{"compound": "bismuth in silicon (001) strained by +2.5% and exposed to bromine at Δμ = −0.5 eV", "method": "r2SCAN meta-GGA", "surface energy γ [J/m^2]": 0.806, "threshold chemical potential for clearing [eV]": -1.11, "surface stress (mean) [N/m]": 0.0841, "distance to the nearest phase transition [eV]": 0.58, "energy change on segregation [eV]": -1.99}